Simulation summary

[HSE06+D3(BJ)] Hf4S9TeZr (P3m1, #156), uniaxially strained by -1.5% along [11-20]: mean atomic volume = 22 Å³ per atom